DFT results

hexagonal GaN, substitutional Fe impurity at the Ga site neighboring a substitutional F impurity at the N site (Fe_Ga–F_N), charge +1, spin 2, about Cs symmetry, nucleus: Ga with 4 N at 1.94 to 1.95 Å, 3.01 Å from the atom with the most spin, mean of 2 alike | PBEsol on HSE06 geometries | ⁶⁹Ga quadrupolar coupling constant CQ -2.76 MHz | Voronoi spin population of the atom 0.012 electrons
β-Ga2O3 (space group C2/m, no. 12), H interstitial neighboring a substitutional Ca impurity at the Ga site (H_i–Ca_Ga), charge +1, spin 1/2, on the Ga site with 6 O at a mean 2.00 Å, about C1 symmetry, nucleus: Ga with 6 O at 1.94 to 2.07 Å, 4.39 Å from the atom with the most spin | DD-PBE0 on HSE06 geometries | ⁶⁹Ga quadrupolar coupling constant CQ 12.9 MHz | Voronoi spin population of the atom 0.000 electrons